Calculated properties

LDA gives Mn substituting for Co (site 1 of 2) in MgCo [Fd-3m] (1 in 12) (remark: doubtful: it includes the strain energy of another functional's geometry) a substitution energy of -0.22 eV.

LDA gives a Ge$_{O}$ center (site 3 of 4) in monoclinic Sr$_2$SiO$_4$ (1 out of 16) (remark: doubtful: it includes the strain energy of another functional's geometry) a substitution energy of 9.10 eV.

HSE06 predicts that a Na$_{Ca}$ center in CaYCuSTe$_2$ [Cmcm] (1 out of 6) (remark: doubtful: it includes the strain energy of another functional's geometry) has a substitution energy of 2.42 eV.

r²SCAN predicts that a Li$_{Cu}$ center in CoCuAl [F$\bar{4}$3m] (1 out of 16) (remark: doubtful: the cells may be in different spin or electronic states, so their differences needn't come from the stated change) has a substitution energy of -3.58 eV.

r2SCAN+rVV10+SOC gives a Mg$_{In}$ center in LaAuZn$_2$In [I$\bar{4}$m2] (1 out of 5) (remark: doubtful: it includes the strain energy of another functional's geometry) a substitution energy of 0.43 eV.

r²SCAN predicts that an Al$_{Ga}$ center (2-fold site) in CoGa$_5$ [I4/mcm] (1 out of 20) has a substitution energy of -0.23 eV.

HSE06 gives Se substituting for S (site 2 of 3) in Ag2GeSbS4 [Pmn21] (1 in 16) (remark: doubtful: the cells may differ in a second way, such as a distortion that only some of them made, so their differences needn't come from the stated change) a substitution energy of -0.41 eV.

GGA-PBEsol predicts that a Co$_{Mn}$ center (site 1 of 2) in BiInMn$_2$O$_6$ [R3] (1 out of 8) has a substitution energy of 1.72 eV.

PET-OMAD-S (machine-learned potential) predicts that Cd substituting for Ga in LaYPd5Ga2 [P4/mmm] (1 in 8) has a substitution energy of 1.25 eV.

r²SCAN gives an O$_{H}$ center (1-fold site) in Ca$_4$Rh$_3$H$_{12}$ [Im$\bar{3}$m] (1 out of 24) (remark: doubtful) a substitution energy of -3.77 eV.

HSE06 predicts that a W$_{Mo}$ center in MoRu$_5$ [Amm2] (1 out of 6) has a substitution energy of -0.01 eV.

OFR2 gives an Al$_{Ga}$ center (12-fold site) in UIrGa$_5$ [P4/mmm] (1 out of 20) (remark: doubtful: it includes the strain energy of another functional's geometry) a substitution energy of 0.03 eV.

GGA-PBEsol gives Ba substituting for K in KNaTa2O6 [Fm-3m] (1 in 4) (remark: doubtful) a substitution energy of -1.99 eV.

r2SCAN+rVV10 gives Pd substituting for Cu in Ti3Ru2Cu [P4/mmm] (1 in 4) a substitution energy of -0.93 eV.

HSE06 predicts that a Ru$_{Rh}$ center in LuRh$_2$ Laves phase (1 out of 16) (remark: doubtful: it includes the strain energy of another functional's geometry) has a substitution energy of 0.78 eV.

PET-OMat-S (machine-learned potential) gives a Ni$_{Cu}$ center in ScTiCu$_4$GaAl [P4/mmm] (1 out of 16) a substitution energy of -0.59 eV.

PET-OMat-S (machine-learned potential) predicts that a Ni$_{Al}$ center in BaLaAl$_2$Ge$_2$ [P$\bar{3}$m1] (1 out of 8) has a substitution energy of -0.26 eV.

r2SCAN+rVV10 gives a Hf$_{Ga}$ center (2-fold site) in FeGa$_3$ [P4$_2$/mnm] (1 out of 24) (remark: doubtful) a substitution energy of 0.53 eV.

HSE06 gives a Na$_{Cd}$ center in CdIn$_2$O$_4$ [I4$_1$/amd] (1 out of 4) (remark: doubtful: it includes the strain energy of another functional's geometry) a substitution energy of 1.70 eV.

GGA-PBEsol gives a Te$_{Se}$ center in wurtzite MgSe [P6$_3$mc] (1 out of 18) a substitution energy of 0.91 eV.

TM gives an As$_{Sb}$ center in In$_2$Ga$_2$P$_3$Sb [Pm] (1 out of 4) (remark: doubtful: it includes the strain energy of another functional's geometry) a substitution energy of -0.90 eV.

rev-vdW-DF2 gives a Nb$_{Ta}$ center (site 3 of 4) in Ta$_4$MoSe$_{10}$ [Cm] (1 out of 12) (remark: doubtful: it includes the strain energy of another functional's geometry) a substitution energy of -0.09 eV.

r2SCAN+D3(BJ) predicts that B substituting for P (site 4 of 4) in β-ZnP2 [P21/c] (1 in 16) has a substitution energy of 2.50 eV.

HSE06 gives a Zr$_{La}$ center in Ba$_2$LaTaO$_6$ [R$\bar{3}$] (1 out of 4) (remark: doubtful: it includes the strain energy of another functional's geometry) a substitution energy of 1.15 eV.